Calculated properties

Compound & Space group & Functional & Result \\
\hline
ThNi2P2 & Pnma & r²SCAN & interband contribution to ε$_{2}$ at 0.5 eV 67; interband contribution to ε$_{2}$ at 0.75 eV 33; interband contribution to ε$_{2}$ at 1 eV 27; interband contribution to ε$_{2}$ at 1.25 eV 23; interband contribution to ε$_{2}$ at 1.5 eV 20; interband contribution to ε$_{2}$ at 2 eV 13 \\
Ti5Ge3 & P63/mcm & r²SCAN & interband contribution to ε$_{2}$ at 3 eV 9.9; interband contribution to ε$_{2}$ at 5 eV 9.7 \\
intermetallic Sc$_{3}$Ni$_{2}$CuZn$_{3}$ & No. 189 & r²SCAN & interband contribution to ε$_{2}$ at 0.5 eV 79; interband contribution to ε$_{2}$ at 0.75 eV 57; interband contribution to ε$_{2}$ at 1 eV 33; interband contribution to ε$_{2}$ at 1.25 eV 25; interband contribution to ε$_{2}$ at 1.5 eV 16; interband contribution to ε$_{2}$ at 2 eV 19 \\
yttrium gold carbide Y$_{3}$AuC$_{2}$ & No. 194 & r²SCAN & interband contribution to ε$_{2}$ at 0.5 eV 2.8; interband contribution to ε$_{2}$ at 0.75 eV 4.8; interband contribution to ε$_{2}$ at 1 eV 7.1; interband contribution to ε$_{2}$ at 1.25 eV 11; interband contribution to ε$_{2}$ at 1.5 eV 23; interband contribution to ε$_{2}$ at 2 eV 32 \\
intermetallic Ce$_{2}$Zn$_{5}$Pb & No. 63 & r²SCAN & interband contribution to ε$_{2}$ at 3 eV 18; interband contribution to ε$_{2}$ at 5 eV 7.6 \\
titanium vanadium boride TiV$_{2}$B & No. 63 & r²SCAN & interband contribution to ε$_{2}$ at 3 eV 19; interband contribution to ε$_{2}$ at 5 eV 9.8 \\
intermetallic ScPd$_{8}$Bi$_{2}$ & No. 71 & r²SCAN & interband contribution to ε$_{2}$ at 0.5 eV 74; interband contribution to ε$_{2}$ at 0.75 eV 45; interband contribution to ε$_{2}$ at 1 eV 33; interband contribution to ε$_{2}$ at 1.25 eV 30; interband contribution to ε$_{2}$ at 1.5 eV 30; interband contribution to ε$_{2}$ at 2 eV 21 \\
ε-titanium dihydride & - & r²SCAN & interband contribution to ε$_{2}$ at 0.5 eV 49; interband contribution to ε$_{2}$ at 0.75 eV 40; interband contribution to ε$_{2}$ at 1 eV 36; interband contribution to ε$_{2}$ at 1.25 eV 30; interband contribution to ε$_{2}$ at 1.5 eV 26; interband contribution to ε$_{2}$ at 2 eV 17 \\